Calculated properties

Q: What does DFT-PBEsol give for Ca2PtSn in Cmc21?
A: The density of states within about 0.2 eV of the Fermi level is 0.344 states/eV per atom.

Task: estimate the DFT (LDA) result for YZnGa in Imm2 (remark: doubtful: it includes the strain energy of another functional's geometry).
Answer: formation energy -0.6 eV per atom

Task: estimate the DFT-r2SCAN result for In2Cu3SnSb3 in Cm (-1.5% uniaxial strain along [010]) (remark: doubtful: the k-mesh, or the interpolation on it, may be too coarse).
Answer: energy relative to the unstrained cell -0.121 meV/atom and uniaxial stress, positive in tension 0.130 GPa

Q: What does optPBE-vdW give for Be2Zn3SSe4 in I-4m2?
A: The electron effective mass is 0.16 electron masses.

Task: estimate the PET-OMat-S (machine-learned potential) result for Mg6Cd2Zn4Te3Se9 in Pm.
Answer: lowest optical phonon at the zone centre (negative if imaginary) 22.98 cm⁻¹

Q: What does DFT-r2SCAN give for Sr2SnO4 in P42/ncm (uniaxially strained by -0.5% along [001])?
A: The median energy of the optical transitions is 9.427 eV, the energy relative to the unstrained cell is 0.211 meV/atom and the uniaxial stress, positive in tension is -0.800 GPa.

Task: estimate the SCAN result for MnIn2 in P4/mmm (remark: doubtful: it includes the strain energy of another functional's geometry).
Answer: formation energy 0.0 eV per atom

Q: What does DFT-PBEsol give for FrMnP in P4/nmm?
A: The density is 5.361 g/cm³, the mean distance to the nearest neighbour is 2.721 Å, the lattice constant a is 3.939 Å, the lattice constant c is 12.34 Å and the mean distance from the P site to its 4 nearest neighbours is 2.325 Å.